2H-MoSe2 (space group P63/mmc) doped with 2.0×10²¹ cm⁻³ vanadium occupying 12.5% of the molybdenum sites, neutral dopants periodically arranged in the layered bulk, cell fixed to the undoped r2SCAN+rVV10 one, spin-orbit interaction omitted by LAK on r²SCAN+rVV10 geometries (remark: not checked against measurements) -> mean energy of the majority-spin V d level in the valence band (above the valence band edge) -0.780 eV, bottom of the majority-spin V d level in the valence band (above the valence band edge) -1.09 eV, top of the majority-spin V d level in the valence band (above the valence band edge) -0.190 eV, filling of the majority-spin V d level in the valence band 96 %, share on V of the majority-spin V d level in the valence band 30 %